Calculated properties

[r²SCAN] Nb4W5 (#139), (100) facet, 9.6 Å slab (remark: doubtful): mean density of states in a window of roughly ±0.2 eV centred on EF = 0.881 states/eV per atom
[GGA-PBEsol] TiAl2 (#59): mean density of states in a window of roughly ±0.2 eV centred on EF = 0.712 states/eV per atom